r2SCAN+rVV10 gives Cd$_{3}$ZnBr$_{8}$ in R$\bar{3}$m an electron density of states mass of 0.28 m_e, an effective density of conduction states at 300 K of 3.8e+18 per cm³, a distance to the next conduction band of 0.30 eV, a hole mass of 1.9 m_e, a hole density of states mass of 9.8 m_e and an effective density of valence states at 300 K of 7.7e+20 per cm³.

DFT-r2SCAN predicts that Ag$_{5}$Al in P$\bar{6}$2m has a field gradient Vzz (Al) of 0.05 ×10²¹ V/m², a field gradient's asymmetry (Al) of 0.00, a quadrupole coupling size (Al) of 0.172 MHz and a highest NQR line (Al) of 0.052 MHz.

DFT-r2SCAN gives Ag$_{4}$ZnGa in Pmm2 an electrons per atom (filled shells, Ag 4d) of 9.8, a band centre from the Fermi level (filled shells, Ag 4d) of -5.12 eV, an electrons per atom (filled shells, Zn 3d) of 10, a band centre from the Fermi level (filled shells, Zn 3d) of -7.68 eV, an electrons per atom (filled shells, Ga 4s) of 1.4 and a band centre from the Fermi level (filled shells, Ga 4s) of -6.38 eV.

DFT-r2SCAN gives K$_{2}$H$_{2}$P$_{2}$O$_{6}$·2H$_{2}$O in P2$_{1}$/c an elastic constant (C44) of 20.2 GPa, an elastic constant (C55) of 14.5 GPa, an elastic constant (C66) of 12.6 GPa, an elastic constant (C15) of 4.1 GPa, an elastic constant (C25) of 2.6 GPa and an elastic constant (C35) of 4.7 GPa.